First-principles data

crystal & space group & case & method & remark & result \\
\hline
amorphous Al2O3 between TiN(001) electrodes with 5.2 more O per nm² & - & O atom (bonded to 2 Al at 1.78 to 1.80 Å and 1 Ti at 2.03 Å; 3.0 Å from the defect's centre; 2.1 Å into the amorphous Al2O3 from the electrode's outer plane) at an N vacancy (in the electrode's outer plane) in a stack & r²SCAN ΔSCF & atoms' shifts narrowly missed their lab check; one small model of the interface; the stack has a lower, rebuilt form; includes a wider rearrangement of the stack; atoms move off their sites & core-level O 1s binding-energy shift (relative to the same atom without the defect) 1.58 eV \\
monoclinic ordered Hf₀.₅Zr₀.₅O₂ & Pc, no. 7 & Beᵢ, ordered alloy, lowest-energy configuration along the migration path & hybrid DFT (HSE06) & a rival form or path lies close; not checked against measurements & relaxation volume (charge +2, Fermi level at the valence band top) 4.7 Å³; relaxation volume (charge +2, Fermi level at the conduction band bottom) 8.2 Å³ \\
zinc-blende ZnS(110), with one H2S for each top Zn, a third of them split into SH and H & - & reaction S-H* + HfCl4 → S-HfCl3* + HCl (first ligand exchange), surface cell area 1.22 nm² & transition-state theory on rev-vdW-DF2//r²SCAN+rVV10 & r2SCAN+rVV10 missed its lab check on barriers; the products lie above the transition state & log10 of the rate constant of crossing the barrier in s⁻¹ (from the adsorbed state, 300 °C) 6.9; log10 of the rate constant of crossing the barrier in s⁻¹ (from the adsorbed state, 400 °C) 7.8 \\
V_O defect in the interface region of a-SiO₂ on a-InGaZnO₄ & - & a-InGaZnO₄ side of interface 2, d = 0.7 Å & TASK & one site in one model; a metastable level in HSE06; the glass itself may hold the carrier; the same calculation in HSE06 missed its lab check & transition level above valence band of amorphous InGaZnO4 (+1/0) 2.17 eV \\
elementary step CH₃NH₂* + * → CH₂NH₂* + H* on NbSi₂(101̄2) with Si termination & - & - & rev-vdW-DF2 & not checked against measurements; the surface itself rearranges & reaction energy (each species adsorbed separately) -0.32 eV \\
amorphous ternary oxide containing indium and gallium in a mole ratio of 1 to 1 & - & O atom (bonded to 2 In and 1 Ga; 2.90 Å from the defect) at an O vacancy holding two H (charge +2; as one H on metal and a hydroxyl; the missing O was bonded to 2 In and 1 Ga; nearest metals Ga at 1.9 Å, In at 2.3 Å, In at 2.3 Å, Ga at 3.6 Å and In at 3.7 Å) & DFT (r2SCAN) & not checked against measurements; a learned potential made the glass; without the cell's charged background, about 0.2 eV higher per unit of positive charge; with the core hole its sign may differ & initial-state O 1s binding-energy shift (relative to its element's mean in the defect-free film) 0.14 eV; initial-state O 1s binding-energy shift (relative to the same atom without the defect) 0.30 eV \\
reaction of adsorbed HI with adsorbed Cl to form adsorbed HCl and adsorbed I on rhodium (111) & - & - & r²SCAN+rVV10//rev-vdW-DF2 & not checked against measurements; the slab's lower magnetic state isn't used & reaction energy (each species adsorbed separately) -0.53 eV \\
lone Ga ad-atom directly on GaN(101̄0), with no layer in between & - & - & transition-state theory on r²SCAN+rVV10 & this method missed its lab check on barriers; the prefactor is assumed, and may be tenfold off & rate per path of hopping in the easiest direction (25 °C) 43000 s⁻¹; rate per path of hopping in the easiest direction (100 °C) 1.7e+06 s⁻¹; rate per path of hopping in the easiest direction (250 °C) 1.1e+08 s⁻¹; rate per path of hopping in the easiest direction (400 °C) 1.1e+09 s⁻¹ \\
gaseous InMe(tBu) & - & name: (tert-butyl)(methyl)indium & ωB97M-V without VV10//ωB97X-D3(BJ) & not checked against measurements & mean static electronic polarizability 17.8 Å³ \\
reactant complex for MoO₂Br₂ + cyclo[NHSiH₂NHSiH₂] → MoO₂(NHSiH₂NHSiH₂Br)Br in the gas phase & - & singlet; second reactant: a molecular model of a silazane ring of two Si; surface modeled: silicon nitride & ωB97X-D3(BJ) & a structure keeps a stray imaginary mode & entropy at 298 K and 1 bar relative to the separated reactants -175.4 J/(mol K) \\
CH₃CH₂OH on F/Mo(110) at an F precoverage of 10.7 atoms/nm² & - & 1.12 nm² surface supercell & rev-vdW-DF2 & the layer has a lower arrangement that the search missed & shortest bond from adsorbate O to surface Mo 2.29 Å; C-H bond length within the adsorbate 1.10 Å; C-C bond length within the adsorbate 1.51 Å; C-O bond length within the adsorbate 1.49 Å; O-H bond length within the adsorbate 1.00 Å \\
gas-phase dissociative ionization e⁻ + 4-ClC6H4NH2 → C6H5ClN⁺ (SMILES [NH]c1ccc(Cl)cc1) + H + 2 e⁻ & - & parent molecule: 4-chloroaniline & ωB97M-V//ωB97X-D3(BJ) & - & thermochemical threshold energy at 0 K 11.73 eV \\